Crystal & Symmetry & System & Method & Remark & Result \\
\hline
NbWSe4 & - & sheet & HSE03 & doubtful: the step to a band edge, which was taken from another method's bands, may not hold here & calculated band gap 0.0 eV \\
Si4C3Ge & Amm2 & substitutional P impurity at the Ge site, 1 out of 4 & rev-vdW-DF2 & - & density of electronic states g(E) within roughly 0.4 eV on either side of the Fermi level 0.097 states/eV per atom \\
GaB5As6 & Cm & Ge substituting for As (site 5 of 6), 1 in 18 & r2SCAN+D3(BJ) & - & energy of substitution 0.7 eV \\
LiTaO3 (0 1 0) & Cmcm & 7.5 Å thick & DFT-PBEsol & - & workfunction 5.4 eV \\